| formula | space group | case | functional | remark | result |
|---|---|---|---|---|---|
| Cu5Rh4 | I4/mmm, tetragonal | nickel-on-copper substitution (next to 4 Cu and 8 Rh), 1 in 15 | N12 | - | density of states within about 0.4 eV of the Fermi energy 1.133 states/eV per atom |
| CuAg2BaF8 | I-4, tetragonal | neutral copper self-interstitial, 24-atom cell | PBEsol | - | density of states within about 0.4 eV of the Fermi energy 0.402 states/eV per atom; electron spin polarization in an energy window around EF -4.46 %; net spin magnetization integrated over the cell 2.639 Bohr magnetons; max. atomic spin moment ms 0.710 Bohr magnetons |
| Mo2Ta | P4/mmm, tetragonal | neutral vacant molybdenum site (next to 10 Mo and 4 Ta), 24-atom cell | HSE06 | - | density of states within about 0.4 eV of the Fermi energy 0.559 states/eV per atom |
| Al2CuAg2 | Imm2, orthorhombic | - | PBEsol | - | density of states within about 0.4 eV of the Fermi energy 0.305 states/eV per atom |
| Pt2Sn4Ta2PSe15 | P3m1, trigonal | far pair | HISS | - | density of states within about 0.4 eV of the Fermi energy 0.209 states/eV per atom |
| TiCrIr6 | P-6m2 | Fe substituting for Ir (site 2 of 2), 1 in 18 | v2-sregTM | - | density of states within about 0.4 eV of the Fermi energy 0.678 states/eV per atom; electron spin polarization in an energy window around EF 3.37 %; net spin magnetization integrated over the cell 3.91 Bohr magnetons; max. atomic spin moment ms 2.548 Bohr magnetons |
| PtCoNb2 | P4/mmm, tetragonal | - | PBEsol | - | density of states within about 0.4 eV of the Fermi energy 0.840 states/eV per atom |
| alpha-tin | - | - | HSE06 | - | density of states within about 0.4 eV of the Fermi energy 0.034 states/eV per atom |
| Pd9Sc2Te | P4/mmm, tetragonal | platinum-on-palladium substitution (site 4 of 4), 5.56% Pt | r2SCAN | doubtful | density of states within about 0.4 eV of the Fermi energy 0.563 states/eV per atom |
| Ga3Pt4Y2Si | P-4m2, tetragonal | arsenic-on-silicon substitution, 1 in 4 | r2SCAN | - | density of states within about 0.4 eV of the Fermi energy 0.406 states/eV per atom |
| GeBiTe3 | P-1, triclinic | neutral vacant tellurium site (3-fold site), 30-atom cell | r2SCAN+rVV10 | - | density of states within about 0.4 eV of the Fermi energy 0.416 states/eV per atom |
| HfZrTi2Ni4Si4 | Cm | - | optPBE-vdW | - | density of states within about 0.4 eV of the Fermi energy 0.722 states/eV per atom; mixing enthalpy with respect to Amm2 HfTiNi2Si2 and Amm2 ZrTiNi2Si2 0.463 meV per atom |
| MgZrIrCo | F-43m | Ni substituting for Co, 1 in 8 | HSE06 | - | density of states within about 0.4 eV of the Fermi energy 0.350 states/eV per atom; electron spin polarization in an energy window around EF -2.95 %; max. atomic spin moment ms 1.572 Bohr magnetons |
| ordered HfSe1.4Te0.6 | Cm, monoclinic | - | rVV10 | - | density of states within about 0.4 eV of the Fermi energy 0.200 states/eV per atom |
| Bi2Ti6N | P-3m1, trigonal | neutral bismuth self-interstitial, 27-atom cell | HSE06 | - | density of states within about 0.4 eV of the Fermi energy 0.556 states/eV per atom |
| La6As2P3Se | P-1, triclinic | tin-on-arsenic substitution, 1 in 6 | LDA | doubtful: the average over energy may be far from the value at the Fermi level itself, and can even change the other way | density of states within about 0.4 eV of the Fermi energy 0.231 states/eV per atom |